DFT results

We ran DFT (r2SCAN) on tetragonal Ga₇FeN [I4mm] (remark: doubtful: it includes the strain energy of another functional's geometry) and found that its formation energy is 0.26 eV per atom.
We ran r2SCAN+SOC on orthorhombic Ca₂CdSb₂ [Cmc2₁] (remark: doubtful: it includes the strain energy of another functional's geometry) and found that its formation energy is -0.96 eV per atom.
When tetragonal ScTe₄ [P4/mcc] is calculated with DFT (r2SCAN), the formation energy is -0.66 eV per atom.
When LiNbO3-type ZnSnO3 [R3c] is calculated with DFT (r2SCAN), the formation energy is -1.77 eV per atom.